DFT results

| formula | case | functional | result |
|---|---|---|---|
| intermediate of the gas-phase ligand exchange Ir(EtCp)(chd) + AlCl3 → Ir(chd)Cl + Al(EtCp)Cl2 | singlet, with both the old and the new bonds; chd: 1,3-cyclohexadiene | ωB97X-D3(BJ) | Al-C distance (bond that the reaction forms) 1.98 Å; Al-C Mayer bond order (bond that the reaction forms) 1.04 |
| the transition state of the gas-phase protolysis Al(CH3)2Cl + N2H4 → Al(NH2NH)(CH3)Cl + CH4 | singlet path | ωB97X-D3(BJ) | Al-C distance (breaking bond) 2.14 Å; Al-C Mayer bond order (breaking bond) 0.62; H-N distance (breaking bond) 1.35 Å; H-N Mayer bond order (breaking bond) 0.36; Al-N distance (forming bond) 1.91 Å; Al-N Mayer bond order (forming bond) 0.74 |
| gaseous Al(CH2Ph)Cl2 | name: (benzyl)dichloroaluminium | ωB97X-D3(BJ) | Al-C distance (center to ligand) 1.933 Å; Al-Cl distance (center to ligand) 2.085 Å; C-Al-Cl angle 121 degrees; Cl-Al-Cl angle 118 degrees |
| gaseous AlMe2Cl(NHMe2) | - | PBE0-D3(BJ) | Al-C distance (centre to ligand) 1.962 Å; Al-Cl distance (centre to ligand) 2.172 Å; Al-N distance (centre to ligand) 2.044 Å; intrinsic atomic orbital charge on the central Al 1.04 e; Bader charge on the central Al 2.37 e |